First-principles data

## Te2P2O9 [#9], +1.5% axial strain in the [100] direction
PBEsol results
distance from oxygen to the furthest atom in its first coordination sphere: 1.923 angstrom
mean transverse strain ε_trans: -0.396 %

## MgZnGeO4 [Imma]
PBEsol results
distance from oxygen to the furthest atom in its first coordination sphere: 2.155 angstrom

## Sr2ZrRuO6 [#12], -1.6% axial strain in the [001] direction
PBE results
distance from oxygen to the furthest atom in its first coordination sphere: 2.092 angstrom
mean transverse strain ε_trans: 0.542 %

## W2O5 [Cmmm], -0.5% biaxial strain in the (001) plane
rev-vdW-DF2 results
distance from oxygen to the furthest atom in its first coordination sphere: 2.184 angstrom
relative change in the (001) interplanar spacing: 0.037 %